## a-GaZnO (Ga:Zn = 5:1), Ga atom (neighbours O at 1.82, 1.82, 1.82 and 1.95 Å; nearest metal Ga at 3.00 Å; 2.41 Å from the defect) at interstitial H (charge +1; as a hydroxyl; nearest metals Ga at 2.4 Å, Ga at 2.4 Å, Ga at 2.4 Å, Ga at 2.5 Å and Ga at 2.9 Å)
LAK on r2SCAN geometries results
remark: such values missed their lab check; a learned potential made the glass
NQCC C_Q for Ga-71: 28.2 MHz
ηQ: 0.60

## a-InGaO (In:Ga = 1:2), Ga atom (bonded to 4 O; to 5 O without the defect; 2.27 Å from the defect) at an O vacancy holding one H (charge +1; as H on metal; the missing O was bonded to 3 Ga; nearest metals Ga at 1.9 Å, Ga at 2.3 Å, Ga at 2.7 Å, Ga at 2.9 Å and Ga at 2.9 Å)
HSE06 on r2SCAN geometries results
remark: such values missed their lab check; a learned potential made the glass
NQCC C_Q for Ga-71: 25.3 MHz

## a-GaZnO (Ga:Zn = 2:1), Ga atom (bonded to 4 O at 1.82 to 1.87 Å), sample 8, generated by quenching, no defect introduced
r²SCAN results
remark: such values missed their lab check; a learned potential made the glass
NQCC C_Q for Ga-71: -14.5 MHz
ηQ: 0.66

## a-InGaO (In:Ga = 1:5), Ga atom (bonded to 4 O at 1.83 to 1.86 Å), sample 5, generated by quenching, no defect introduced
r²SCAN results
remark: such values missed their lab check; a learned potential made the glass
NQCC C_Q for Ga-71: 11.3 MHz
ηQ: 0.71

## amorphous Ga2O3, Ga atom (bonded to 5 O at 1.85 to 2.07 Å), defect-free, quenched sample 6
r²SCAN results
remark: such values missed their lab check; a learned potential made the glass
NQCC C_Q for Ga-71: -19.7 MHz
ηQ: 0.53